Calculated properties

fcc rhodium (100) surface beneath a thin melt-quenched layer of Al2O3 (layer loading 52 atoms per square nanometre, mean of 2 model structures, 116 Å² cell in plane) was studied in r2SCAN (remark: a learned potential made the layer), where its average interfacial Rh-Al bond length (added atoms to substrate) equals 2.89 angstrom and its average interfacial Rh-O bond length (added atoms to substrate) equals 2.13 angstrom. Within r2SCAN, Al/Rh(111) (fcc) with one Al adatom per cell (surface unit cell of area 100 Å²) is found to have an average interfacial Rh-Al bond length (added atoms to substrate) of 2.39 angstrom.